When Cs4Pt2S2TeSe (Cm) (at 4 GPa) is calculated with r2SCAN, the cell volume per atom is 29.1 Å^3/atom.
We ran PBEsol on In2GaAl2Sb5 (I-4m2) (remark: doubtful: the gap is so narrow that the bands may be inverted) and found that its electron effective mass m* is 0.02 m0.
We ran HSE06+D3(BJ) on SnBiTe3 (R-3) and found that its ΔEf is -0.19 eV/atom.
We ran r2SCAN on ScPt2Cu (I4/mmm) and found that its cell volume per atom is 15.2 Å^3/atom.
When B4ScW2 (Immm, No. 71) is calculated with r2SCAN+rVV10+SOC, the density of electronic states g(E) within roughly 0.2 eV on either side of the Fermi level is 0.189 states/eV per atom.
We ran LDA on O8Si2TaY (I-4m2, No. 119) and found that its reciprocal of the direction-averaged inverse hole effective mass is 2.393 m0.
When MgSe2Zn (P3m1, No. 156) is calculated with r2SCAN, the κl,avg (300 K) is 14.27 W m-1 K-1, the basal-plane (⊥ c) lattice thermal conductivity at T = 300 K is 15.24 W m-1 K-1, the lattice thermal conductivity κL along c at 300 K is 12.34 W m-1 K-1 and the κl,avg (300 K, no isotope scattering) is 15.29 W m-1 K-1.
When Cs2NaSbSe4 (I-42m, No. 121) is calculated with vdW-DF3-opt1 (remark: doubtful), the reciprocal of the direction-averaged inverse hole effective mass is 0.624 m0.
When Hf3S3Se2Te (P1, No. 1) is calculated with r2SCAN+D3(BJ), the cell volume per atom is 25.2 Å^3/atom.
When SrTe2O6 (R3) is calculated with MACE-MPA-0+D3(BJ) (machine-learned potential), the VRH shear modulus G is 13.52 GPa, the VRH-averaged elastic modulus E is 37.31 GPa, the elastic stiffness constant C11 is 74.87 GPa, the elastic stiffness constant C12 is 62.80 GPa, the elastic stiffness constant C13 is 25.62 GPa and the elastic stiffness constant C33 is 88.56 GPa.
When Ga2LaPdSi (Imm2, No. 44) is calculated with PBEsol, the ΔEf is -0.77 eV/atom.
We ran PET-OMAD-S (machine-learned potential) on Al2Ga3InP6 (Pmm2, No. 25) (remark: without LO-TO splitting) and found that its highest phonon wavenumber at q = 0 (without LO–TO splitting) is 437 1/cm.
We ran LDA on PdTe2 (P-3m1) (-2.25% uniaxial strain along [0001], other dimensions held) (remark: without LO-TO splitting) and found that its highest phonon wavenumber at q = 0 (without LO–TO splitting) is 192 1/cm.
We ran TPSS on CdCu3O4 (R3m, No. 160) and found that its density of electronic states g(E) within roughly 0.2 eV on either side of the Fermi level is 0.953 states/eV per atom.
When MnPbSc (P6_3/mmc, No. 194) is calculated with HISS (remark: doubtful), the cell volume per atom is 22.2 Å^3/atom.
When Zr4Si4SeS3 (I4mm) is calculated with PET-OMAD-S (machine-learned potential), the cell volume per atom is 16.9 Å^3/atom.
We ran r2SCAN0 on As4Ba3Mg2 (C2/m, No. 12) (under 1.5 GPa pressure) and found that its calculated minimum direct energy gap is 1.100 eV.
We ran r2SCAN+SOC on N6NbTi2Zr3 (P3m1, No. 156) (remark: doubtful: it includes the strain energy of another functional's geometry) and found that its ΔEf is -1.77 eV/atom.
When Nb5Ru (P4/mmm, No. 123) is calculated with PBEsol, the ΔEf is -0.13 eV/atom.
We ran r2SCAN on CaMnO8S2 (C2/m, No. 12) and found that its cell volume per atom is 12.9 Å^3/atom.
When Cd2S5Zn3 (I-4m2, No. 119) is calculated with LMBJ, the calculated energy gap is 3.13 eV.
When MoN3Sc (Ama2, No. 40) is calculated with PET-MAD-S 1.6 (machine-learned potential), the VRH shear modulus G is 59.99 GPa, the VRH-averaged elastic modulus E is 157.6 GPa, the polycrystalline Poisson's ratio ν (Hill average) is 0.313, the longitudinal wave speed cL in a polycrystal is 6.918 km/s, the polycrystalline shear wave velocity is 3.608 km/s and the ΘD (elastic) is 508.8 K.
When SnTiZr2 (P4/mmm, No. 123) is calculated with PBEsol, the ΔEf is -0.38 eV/atom.
We ran PBEsol on BGaIrNi2 (P4/mmm, No. 123) (remark: without LO-TO splitting) and found that its highest phonon wavenumber at q = 0 (without LO–TO splitting) is 716 1/cm.
When InRhRuSn (F-43m, No. 216) is calculated with r2SCAN, the density of electronic states g(E) within roughly 0.2 eV on either side of the Fermi level is 0.511 states/eV per atom and the average band velocity magnitude at EF is 3.748 10⁵ m/s.
When Ga2MgSc3 (P4/mmm, No. 123) is calculated with PET-OMAD-S (machine-learned potential), the incompressibility is 63 GPa.
We ran PBEsol on YGaAl2N4 (P-42m) and found that its static dielectric constant is 11.2.
When In2Ir (C2/m, No. 12) (+3% biaxial strain parallel to (001)) is calculated with MACE-MPA-0 (machine-learned potential), the strain energy per atom is 11.34 meV/atom and the mean in-plane stress σ∥ (positive = tensile) is 2.766 GPa.
We ran vdW-DF2 on CNORb (R3m, No. 160) and found that its calculated energy gap is 3.74 eV.
When Hf3Nb5Ru4 (I4/mmm, No. 139) ([001] axis strained uniaxially by +1%) is calculated with SevenNet-l3i5 (machine-learned potential), the lowest zone-centre optic mode frequency (negative when imaginary) is -38.81 1/cm.
We ran rVV10 on Bi2Ge2S5 (P-3m1, No. 164) and found that its ΔEf is -0.44 eV/atom.
We ran r2SCAN on BiF6K2Rb (R3, No. 146) (+3% biaxial strain parallel to (11-20)) and found that its strain energy per atom is 3.301 meV/atom and its mean in-plane stress σ∥ (positive = tensile) is 0.829 GPa.